Computed values

V<sub>5</sub>Ba<sub>5</sub>O<sub>14</sub> (P-3m1)
functional: DFT (r2SCAN)
formation energy per atom: -3.0 eV atom⁻¹